| Crystal | Symmetry | Theory | Formation energy [eV/atom] |
|---|---|---|---|
| MgCoB | Pnma, #62 | r2SCAN | -0.14 |